Computed values

[r²SCAN] Fe3NiB2 (Fmm2): imaginary part of the interband dielectric function at 3 eV = 18, imaginary part of the interband dielectric function at 5 eV = 8.5
[r²SCAN] cubic ScMgPdAu intermetallic (F-43m, no. 216): cell volume per atom = 18 Å3/atom
[r²SCAN+rVV10 shifted to the HSE06 gap] monoclinic bismuth gallium aluminum selenide BiGa2AlSe6 (C2/c, no. 15): index of refraction at 589 nm approximately perpendicular to the bc-plane = 2.73, refractive index along the b axis at 589 nm = 2.95, principal refractive index at 589 nm (axis inclined 3° to c) = 3.13
[r²SCAN] tetragonal Ti4CoIr intermetallic (P4/mmm, no. 123): cell volume per atom = 15 Å3/atom
[r²SCAN] tetragonal Mg5Ag4Sn intermetallic (P4/mmm, no. 123) (remark: metallic, and in good metals electrons carry most of the heat): K/μ = 3.25, longitudinal speed of sound = 3.92 km s⁻¹, transverse speed of sound = 1.83 km s⁻¹, mean acoustic wave velocity = 2.06 km s⁻¹, Debye temperature = 230 K, minimum lattice thermal conductivity κ_min = 0.59 W m⁻¹ K⁻¹
[r²SCAN] trigonal As2K2O6Zr (P-3m1, no. 164): cell volume per atom = 18 Å3/atom
[r²SCAN shifted to the HSE06 gap] AgMoO2(PO4) (P21/c): direct optical absorption onset E_onset at 1 μm⁻¹ = 3.41 eV, theoretical onset energy in excess of the band gap Eg = 0.06 eV, direct optical absorption onset E_onset at 10 μm⁻¹ = 3.66 eV, linear absorption coefficient (direct transitions, 589 nm) = 0.00 per μm, ideal solar cell efficiency η (thickness L = 0.5 μm, direct absorption) = 1.7 %
[r²SCAN+rVV10] triclinic EuF8O2V2 (P-1, no. 2): electronic density of states at the Fermi level N(EF) = 0.67 per eV per atom
[r²SCAN] monoclinic lead yttrium silver sulfide PbYAgS3 (C2/m, no. 12): electron occupation of the 4d subshell per silver atom = 9.8, VBM-referenced center of mass of the occupied Ag 4d partial DOS = -3.44 eV, electron occupation of the 6s subshell per lead atom = 2.0, VBM-referenced center of mass of the occupied Pb 6s partial DOS = -7.38 eV, electron occupation of the 6p subshell per lead atom = 1.4, electron occupation of the 4d subshell per yttrium atom = 1.8
[HSE] inverse spinel Co2NiO4 (Imma, no. 74): theoretical band gap = 3.3 eV
[r²SCAN+rVV10] triclinic C12H24MnN10O10 (P-1, no. 2): magnetic moment = 0.1 μ_B/atom
[r²SCAN+U] Ba2ZnFeO6 (Fm-3m): electric field gradient (EFG) Vzz at barium nuclei = 0.00 ×10²¹ V/m², electric field gradient (EFG) Vzz at zinc nuclei = 0.00 ×10²¹ V/m², electric field gradient (EFG) Vzz at iron nuclei = 0.00 ×10²¹ V/m², electric field gradient (EFG) Vzz at oxygen nuclei = 11.4 ×10²¹ V/m², (Vxx − Vyy)/Vzz at the O site = 0.00, absolute value of the nuclear quadrupole coupling constant of oxygen = 7.08 MHz
[r²SCAN+U+rVV10] monoclinic cesium cobalt chloride Cs4CoCl6 (Cc, no. 9): magnetic moment at the Co site = 2.56 μ_B
[r²SCAN] MoFe4Pt (F-43m): magnetic moment = 1.4 μ_B/atom
[HSE] monoclinic AsGe2S2 (C2/m, no. 12): theoretical band gap = 0.0 eV
[r²SCAN+rVV10] monoclinic BrI5In5 (C2/m, no. 12): formation energy from the elements = -0.5 eV/atom
[r²SCAN+rVV10] SrTeSe2 (Pm): DOS at the Fermi level (SOC included) = 0.20 per eV per atom
[r²SCAN] tetragonal Ta2NbMo intermetallic (P4/mmm, no. 123): formation energy from the elements = -0.1 eV/atom
[r²SCAN] orthorhombic BaF5OV (Pbcm, no. 57): energy difference between the first and second conduction bands = 0.00 eV, valence-band hole effective mass = 8.9 m₀, hole density-of-states effective mass = 8.3 m₀, effective DOS Nv (T = 300 K) = 6e+20 cm^-3, energy separation ΔE to the next valence band = 0.00 eV
[r²SCAN] orthorhombic vanadium zinc nitride V3ZnN (Cmcm, no. 63): bulk modulus B0 = 168 GPa
[r²SCAN] monoclinic rubidium lead molybdenum oxide RbPbMoO5 (C2/c, no. 15): solar absorptivity of the opaque material = 71 %, luminous transmittance T_lum for a 10 nm thin film = 95 %, width of the energy range where the principal components of Re ε differ in sign = 1.70 eV, interband ε2 averaged over 800–2500 nm = 0.67
[r²SCAN] tetragonal ordered SrMg2Sn0.5Ge1.5 (P-4m2, no. 115): electronic density of states at the Fermi level N(EF) = 0.18 per eV per atom
[r²SCAN] orthorhombic La2NiZn5 intermetallic (Cmcm, no. 63): imaginary part of the interband dielectric function at 3 eV = 11, imaginary part of the interband dielectric function at 5 eV = 6.6
[r²SCAN] monoclinic Ca2Au7Ga2 intermetallic (C2/m, no. 12): calcium 3d density of states at the Fermi energy per eV per calcium atom = 0.33, gold 5d density of states at the Fermi energy per eV per gold atom = 0.077, gallium 4s density of states at the Fermi energy per eV per gallium atom = 0.079, gallium 4p density of states at the Fermi energy per eV per gallium atom = 0.53